Simulation summary

MoSnS4, freestanding sheet
functional: r2SCAN
work function φ: 6.16 eV

YCI, sheet, +2.4% biaxial strain in its plane
functional: rSCAN
work function φ: 4.55 eV

Sn3CuO4, freestanding sheet
functional: r2SCAN
remark: doubtful
work function φ: 4.98 eV

TiNI, sheet
functional: PBEsol
work function φ: 5.32 eV

Ti3S5Se, freestanding sheet
functional: PBEsol
work function φ: 5.66 eV

C, freestanding sheet
functional: PBEsol
remark: doubtful
work function φ: 4.31 eV

ordered PdSe0.5Te0.5, freestanding sheet
functional: AM05
remark: doubtful
work function φ: 4.89 eV

FeCdBr4, freestanding sheet, same cell size and shape as MnFeBr4
functional: PBE
work function φ: 5.18 eV

SnSe2, freestanding sheet, same cell size and shape as WSe2
functional: PBE
work function φ: 4.21 eV

WSe2, freestanding sheet
functional: PBE
work function φ: 4.90 eV

SnNbSe4, freestanding sheet, same cell size and shape as NbSnS4
functional: PBE
work function φ: 5.17 eV

HfTaS2Te2, sheet
functional: r2SCAN+rVV10
work function φ: 4.68 eV

ordered NbS1.5Se0.5, freestanding sheet
functional: PBE
remark: doubtful
work function φ: 6.05 eV

GaIn2Se4, freestanding sheet, under an in-plane biaxial strain of -1.5%
functional: PBE+D3(BJ)
remark: doubtful
work function φ: 4.07 eV

HfSnSe2Te2, sheet, +3% biaxial strain in its plane
functional: RPBE
remark: doubtful
work function φ: 5.60 eV

VHfSe4, freestanding sheet, under an in-plane biaxial strain of +4%
functional: MS2
work function φ: 5.89 eV

GeSb2S4, freestanding sheet, same cell size and shape as GeSb2Se4
functional: rev-vdW-DF2
remark: doubtful
work function φ: 6.39 eV

NbTaZr2S4Se4, freestanding sheet, under an in-plane biaxial strain of +1.5%
functional: rSCAN
remark: doubtful
work function φ: 5.32 eV

TaS2, freestanding sheet
functional: PBEsol
work function φ: 5.06 eV

Ge, sheet
functional: PBEsol
work function φ: 4.62 eV

AlCuPBr, freestanding sheet
functional: LDA
remark: doubtful
work function φ: 4.71 eV

ordered VS1.5Se0.5, freestanding sheet
functional: LDA
remark: doubtful
work function φ: 5.95 eV

WTaS4, freestanding sheet, uniaxial strain of +2.25% in the sheet plane, transverse to the shortest primitive vector
functional: PBE
work function φ: 5.83 eV

WTaS2Se2, freestanding sheet, uniaxial strain of +1.6% in the sheet plane, transverse to the shortest primitive vector
functional: PBE
remark: doubtful
work function φ: 5.54 eV